DFT results

crystal; space group; system; method; result
Mg3ZnSe4; I-42m; -; HSE06; "calculated direct band gap 3.259 eV; directionally averaged hole effective mass (harmonic mean) 0.467 m₀"
BaTaNbO6; Cm; +1.5% uniaxial strain along [001], other dimensions held; HSE06; calculated direct band gap 5.308 eV
B5N4P; I-4; +1.6% uniaxial strain along [001]; r2SCAN; calculated direct band gap 3.947 eV
TiP2O6F2; P-3; -; HISS; calculated direct band gap 5.519 eV